Calculated properties

cubic YAg<sub>3</sub>C (Pm-3m) | MACE-MPA-0 (machine-learned potential) | energy of formation 0.57 eV/atom
Cs2BrI (P4/mmm) | GGA-PBE | volume 46.6 Å³/atom